Computed values

ScRuP (scandium ruthenium phosphide) (P-62m) by DFT (PBEsol) -> unit cell dimension a 6.484 Å, c-axis lattice parameter 3.593 Å
TiCoPd3Si10 (Cm), neutral Si vacancy (site 5 of 10), 45-atom cell by DFT (PBE) -> average nearest-neighbor outward relaxation at the defect site -0.050 Å, maximum host-atom displacement Δr_max 0.197 Å
MoTaS3Se (P3m1), I replacing S (I_S) (site 1 of 3), 1 out of 12 by PBE+D3(BJ) -> density of states N(E) averaged over approximately E_F ± 0.4 eV 0.261 states/eV per atom
Co-Ni-Cu compound Co2Ni2Cu, (001)-oriented slab, approximately 12 Å thick, indexed in the unit cell of the ordered structure by DFT (PBE) -> magnetic moment 0.91 Bohr magnetons per atom
corundum-type gallium oxide, (0001)-oriented surface, 9.0 Å slab by DFT (PBEsol) -> VBM depth below vacuum 6.94 eV
CSi5 (P3m1), neutral Si vacancy (site 2 of 5), 24-atom cell by rev-vdW-DF2 (remark: doubtful) -> density of states N(E) averaged over approximately E_F ± 0.4 eV 0.242 states/eV per atom
ScNbC2 (scandium niobium carbide) (R-3m) by DFT (PBEsol) -> unit cell dimension a 3.171 Å, c-axis lattice parameter 15.76 Å, ρ 5.876 g/cm^3, avg. NN distance r_NN 2.233 Å, min. internuclear distance 2.213 Å
GaInAsSb (R3m), (11-20)-oriented surface, 8.8 Å slab by DFT-LDA (remark: doubtful: it includes the strain energy of another functional's geometry) -> surface formation energy 0.50 J m⁻²
ZnBi2Te4 (R-3m), sheet, 2 layers by HSE06 hybrid DFT -> theoretical direct band gap 0.913 eV
Mg2SnBr6 (magnesium tin bromide) (C2/m), 2D sheet, 2 monolayers by PBE+D3 -> electron affinity 3.45 eV
orthorhombic tungsten diphosphide by DFT (PBEsol) -> formation energy per atom -0.49 eV atom⁻¹
NbW2MoSe8 (niobium tungsten molybdenum selenide) (Pmm2), neutral Se on the W site (Se_W) (site 1 of 2), supercell of 24 atoms by PBE+D3(BJ) -> average nearest-neighbor outward relaxation at the defect site 0.104 Å, maximum host-atom displacement Δr_max 0.183 Å